Simulation summary

crystal; space group; case; functional; remark; result
In3AsSb2; I-4m2; (100)-oriented surface, 6.8 Å film; HSE06; -; electron affinity 4.28 eV
ordered Ta0.5Nb0.5As; Cm; -; PET-OMat-S (machine-learned potential); -; Debye temperature (elastic) 382.7 K
NaBiF2Br2; P4mm; neutral Br-on-Na antisite defect (BrNa), under +2% of biaxial strain in the (001) plane, 24-atom cell; PBEsol; doubtful: the k-points may have missed a band edge, or a crossing of bands; computed widest band gap in the vicinity of the Fermi level 0.639 eV
HfZr2TaS8; -; sheet; r2SCAN; -; work function 5.28 eV
LiCl; Immm; O substituting for Cl, under +1.6% of biaxial strain in the (110) plane, 1 in 16; PBE; -; "cell spin magnetic moment 1 Bohr magnetons; maximum spin magnetic moment on a single atom 0.918 Bohr magnetons"
Pb2CGe; R3m; N substituting for C, 14.3% N; r2SCAN; -; average DOS within approximately ±0.4 eV of the Fermi level 0.286 states/eV per atom
Ga3AsN2; Cmc21; neutral F interstitial (F_{i}), 36-atom cell; HSE06@PBE; -; "computed widest band gap in the vicinity of the Fermi level 0.846 eV; computed E_gap (HOMO-LUMO) 0.846 eV; cell spin magnetic moment 1 Bohr magnetons; maximum spin magnetic moment on a single atom 0.205 Bohr magnetons"
ScGaO3; R3c; -; r2SCAN; -; ε(0) 17.0